Simulation summary

Within r2SCAN+D3(BJ), a free-standing 2D crystal of Mo<sub>2</sub>WSe<sub>4</sub>Te<sub>2</sub> (Cm) (2-layer) is found to have a cleaving energy of 0.47 J/m2.
Within r2SCAN+rVV10, a free-standing 2D crystal of ReZrS<sub>4</sub> (C2/m) (1L) is found to have a cleaving energy of 0.36 J/m2.
A free-standing 2D crystal of MoWS<sub>3</sub>Se (C2/m) (3-layer) was studied in rVV10, where its cleaving energy equals 0.48 J/m2.
Within r2SCAN+D3(BJ), a free-standing 2D crystal of TaHf<sub>2</sub>Te<sub>6</sub> (C2/m) (2-layer) is found to have a cleaving energy of 0.37 J/m2.
Within HSE06+D3, a free-standing 2D crystal of GeGaSbSe (P3m1) (2-layer) is found to have a cleaving energy of 0.19 J/m2.
Within LDA, a free-standing 2D crystal of ordered GeS<sub>0.5</sub>Se<sub>0.5</sub> (P2<sub>1</sub>/c) (2-layer) is found to have a cleaving energy of 0.55 J/m2.
A sheet of AgCoCl3 (Cmc21) (2 layers) was studied in r2SCAN+D3(BJ) (remark: not the ground state), where its cleaving energy equals 0.22 J/m2.
A free-standing 2D crystal of AlNi<sub>5</sub>Se<sub>2</sub> (I4/mmm) (1L) was studied in rVV10, where its cleaving energy equals 0.53 J/m2.